Simulation summary

[PBEsol] C at the asymmetric 31° grain boundary (-5 -3 4)/(-3 2 1) in θ-CuAl2, most stable arrangement found, 5.44 solute atoms per nm² (remark: not checked against measurements; the solute changed the boundary's structure; a lower structure may exist): average segregation energy per solute atom relative to the most stable site in bulk CuAl2 (negative if bound) = -0.63 eV